Compound & Symmetry & Case & Functional & Result \\
\hline
Pb3SeTe2 & Cmmm & at 4 GPa & DFT-HSE06 & calculated band gap 0.0 eV \\
Mn3Cu3Se8 & R-3m & 120° spin structure & HISS & total magnetic moment per atom 0.0 μB per atom \\